r²SCAN predicts that Cr₅CsSe₈ (No. 12) (2 GPa) has a net moment of 1.1 μB/atom.
GGA-PBEsol gives CrPt₁₂Zn₃ (No. 123) (-0.5% biaxial strain parallel to (001)) a net moment of 0.1 μB/atom.
TASK gives IrNa₄S₄ (No. 12) (remark: not the ground state) a net moment of 0.3 μB/atom.
SCAN0 predicts that BaO₆RhTa (No. 149) has a net moment of 0.2 μB/atom.